Compound  Symmetry  System  Method  Remark  Result  experiment
monoclinic ZrHfCo4Si4  C2/m  -  DFT-r2SCAN  -  electronic density of states near the Fermi level (within about 0.2 eV) 0.434 states/eV per atom  -
B1 ZnO  -  (001) plane strained biaxially by +1.5%  DFT-PBE  -  crystal density 6.543 g/cm3; average nearest-neighbor distance ⟨d_NN⟩ 2.131 angstrom; minimum first-shell coordination distance d_min of O 2.131 angstrom; longest O bond length in the first coordination shell 2.202 angstrom; (001) out-of-plane strain -1.781 %  unstrained ZnO (rock salt, Fm-3m): density 6.91 g/cm³
cubic RbCl  Pm-3m  +1% (110) biaxial strain, out-of-plane dimension fixed  DFT-PBE  -  strain energy 0.765 meV per atom; average in-plane normal stress (+ tensile, − compressive) 0.370 GPa  -
orthorhombic In2GaAs3  Cmcm  -  DFT-PBEsol  -  crystal density 5.718 g/cm3; average nearest-neighbor distance ⟨d_NN⟩ 2.580 angstrom; unit-cell parameter a 4.360 angstrom; b lattice parameter 24.56 angstrom; c-axis lattice parameter 5.686 angstrom; ⟨d⟩ from the As site to its 3 NNs 2.629 angstrom  -
CoNi2Si6  Immm  at 2.5 GPa  DFT-r2SCAN  -  unit-cell parameter a 3.758 angstrom; b lattice parameter 5.323 angstrom; c-axis lattice parameter 11.26 angstrom; crystal density 5.083 g/cm3; average nearest-neighbor distance ⟨d_NN⟩ 2.290 angstrom  -
cubic AlAuCu2  F-43m  -  SCAN  -  cell volume per atom 13.5 Å³ per atom  -
LaOBiS2  -  sheet, +1% biaxial strain in its plane  DFT-PBE  -  conduction band minimum below the vacuum level 4.39 eV  -
tetragonal Zr2GeSiS2  P-4m2  (001) plane strained biaxially by +1.6%  PET-OMat-S (machine-learned potential)  -  strain energy 7.098 meV per atom; average in-plane normal stress (+ tensile, − compressive) 4.013 GPa  -
monoclinic InAuI4  C2/m  -  MACE-MPA-0+D3(BJ) (machine-learned potential)  -  softest optical mode frequency at q = 0 (negative if unstable) -30.32 1/cm  -
LaYO3  P3m1  -  r2SCAN+rVV10  -  cell volume per atom 14.9 Å³ per atom  -
cubic CrLiCsO4  F-43m  -  DFT-PBEsol  doubtful  m_h* (harmonic average over directions) 2.722 m_0  -
hexagonal PtRu9  P-6m2  at p = 4.5 GPa  DFT-PBEsol  -  calculated E_gap 0.00 eV  -